First-principles data

An Ar interstitial defect (Arᵢ) in ferroelectric LiNbO₃ in R3c was studied in r2SCAN (remark: the guest may have taken a host atom's site; this charge state isn't settled), where its distance from the Ar atom to its nearest neighbour, O (charge -1) equals 2.40 Å.